Calculated properties

- OH⁻ formation from gaseous Mo(OH)3 by electron-induced ion-pair dissociation, leaving Mo(OH)2⁺: CCSD(T)//ωB97X-D3(BJ) (remark: not checked against measurements) thermochemical threshold energy at 0 K 9.69 eV
- gas-phase dissociative ionization e⁻ + AlCl(SMe) → AlCl⁺ + SMe + 2 e⁻: PBE0-D3(BJ)//ωB97X-D3(BJ) (remark: not checked against measurements) thermochemical threshold energy at 0 K 11.02 eV
- the gas-phase dissociative electron attachment e⁻ + Mg(allyl)2 → Mg(allyl)⁻ + allyl: CCSD(T)//ωB97X-D3(BJ) (remark: not checked against measurements) thermochemical threshold energy at 0 K 1.19 eV
- dipolar dissociation (DD) channel e⁻ + TiI4 → I⁻ + [TiI3]⁺ + e⁻ (gas phase): B2GP-PLYP-D3(BJ)//ωB97X-D3(BJ) (remark: not checked against measurements) thermochemical threshold energy at 0 K 7.82 eV
- gas-phase dissociative electron attachment e⁻ + Nb(NtBu)Br2 → Nb(NtBu)Br⁻ + Br: r2SCAN-D4//ωB97X-D3(BJ) (remark: not checked against measurements) thermochemical threshold energy at 0 K 2.87 eV
- gas-phase dissociative ionization e⁻ + InMe2(OH) → InMe2⁺ + OH + 2 e⁻: r2SCAN-D4//ωB97X-D3(BJ) (remark: not checked against measurements) thermochemical threshold energy at 0 K 9.75 eV
- the gas-phase dissociative electron attachment e⁻ + Hf(NMe2)2(OH) → Hf(NMe2)2⁻ + OH: r2SCAN-D4//ωB97X-D3(BJ) (remark: not checked against measurements) thermochemical threshold energy at 0 K 5.47 eV
- the gas-phase dissociative electron attachment e⁻ + PCl4 → PCl3⁻ + Cl: B2GP-PLYP-D3(BJ)//ωB97X-D3(BJ) (remark: not checked against measurements) thermochemical threshold energy at 0 K -0.41 eV
- H-atom loss on electron ionization of gaseous TiHF2 (products: TiF2⁺ + H + 2 e⁻): r2SCAN-D4//ωB97X-D3(BJ) (remark: not checked against measurements) thermochemical threshold energy at 0 K 10.63 eV
- gas-phase ion-pair formation e⁻ + HfF2(NMe2) → HfF(NMe2)⁺ + F⁻ + e⁻: CCSD(T)//ωB97X-D3(BJ) (remark: not checked against measurements) thermochemical threshold energy at 0 K 9.96 eV
- gas-phase dissociative ionization e⁻ + SnMe3(OMe) → SnMe3⁺ + OCH3 + 2 e⁻: PBE0-D3(BJ)//ωB97X-D3(BJ) (remark: not checked against measurements) thermochemical threshold energy at 0 K 9.60 eV
- the gas-phase dissociative ionization e⁻ + Si(NiPr2) → Si + NiPr2⁺ (rearranged) + 2 e⁻: r2SCAN-D4//ωB97X-D3(BJ) (remark: not checked against measurements) thermochemical threshold energy at 0 K 8.99 eV
- the gas-phase dissociative electron attachment e⁻ + CrS3 → CrS2 + S⁻: r2SCAN-D4//ωB97X-D3(BJ) (remark: not checked against measurements) thermochemical threshold energy at 0 K 1.37 eV
- gas-phase ion-pair formation e⁻ + triaz → CH3CHNNNCH(CH3)2⁺ + CH3⁻ + e⁻, parent molecule: the neutral radical of the 1,3-diisopropyltriazenido ligand: B2GP-PLYP-D3(BJ)//ωB97X-D3(BJ) (remark: not checked against measurements) thermochemical threshold energy at 0 K 8.99 eV
- gas-phase dissociative electron attachment e⁻ + ZnMe(O2CH) → Zn(O2CH) + CH3⁻: CCSD(T)//ωB97X-D3(BJ) (remark: not checked against measurements) thermochemical threshold energy at 0 K 3.17 eV
- gas-phase dissociative ionization e⁻ + ZnCl(OMe) → Zn(OMe) + Cl⁺ + 2 e⁻: PBE0-D3(BJ)//ωB97X-D3(BJ) (remark: not checked against measurements) thermochemical threshold energy at 0 K 17.36 eV
- gas-phase dissociative electron attachment e⁻ + InCl2(NEt2) → InCl(NEt2) + Cl⁻: ωB97M-V//ωB97X-D3(BJ) (remark: not checked against measurements) thermochemical threshold energy at 0 K 0.13 eV
- Cl-atom loss on electron ionization of gaseous MnCl(CO)5 (products: Mn(CO)5⁺ + Cl + 2 e⁻): r2SCAN-D4//ωB97X-D3(BJ) (remark: not checked against measurements) thermochemical threshold energy at 0 K 10.96 eV
- gas-phase dissociative ionization e⁻ + GaMe2(StBu) → GaMe2 + StBu⁺ (rearranged) + 2 e⁻: r2SCAN-D4//ωB97X-D3(BJ) (remark: not checked against measurements) thermochemical threshold energy at 0 K 9.76 eV
- the gas-phase dissociative ionization e⁻ + CH2FO → HCHO⁺ + F + 2 e⁻, parent molecule: fluoromethoxy radical: PBE0-D3(BJ)//ωB97X-D3(BJ) (remark: not checked against measurements) thermochemical threshold energy at 0 K 12.72 eV
- S-atom loss on electron ionization of gaseous HCS (products: CH⁺ + S + 2 e⁻): r2SCAN-D4//ωB97X-D3(BJ) (remark: not checked against measurements) thermochemical threshold energy at 0 K 17.24 eV
- gas-phase dissociative ionization e⁻ + IrCp(CO)(PMe3) → IrCp(PMe3)⁺ + CO + 2 e⁻: B2GP-PLYP-D3(BJ)//ωB97X-D3(BJ) (remark: not checked against measurements) thermochemical threshold energy at 0 K 9.21 eV
- F-atom loss on electron ionization of gaseous C2HF (products: C2H⁺ + F + 2 e⁻), parent molecule: fluoroacetylene: CCSD(T)//ωB97X-D3(BJ) thermochemical threshold energy at 0 K 17.11 eV
- appearance of Cl⁺ from gaseous CoCl3 under electron impact (co-products: CoCl2 + 2 e⁻): ωB97M-V//ωB97X-D3(BJ) (remark: not checked against measurements) thermochemical threshold energy at 0 K 14.59 eV